gas-phase reaction IrCp(chd) → IrCp + chd, chd: 1,3-cyclohexadiene by PBE0-D3(BJ) -> shortest Ir-C distance to the leaving ligand in the reactant 2.103 Å, longest Ir-C distance to the leaving ligand in the reactant 2.120 Å, total Wiberg-Mayer bond order to the leaving ligand 1.99, Bader charge on the leaving ligand in the reactant -0.29 e, electronic dissociation energy to unrelaxed fragments 704 kJ/mol